DFT results

formula, space group, case, theory, remark, surface energy [J m⁻²]
orthorhombic AuZn2Zr, "Cmcm, no. 63", (310)-oriented surface, r²SCAN, perhaps lowered by a distortion, 1.46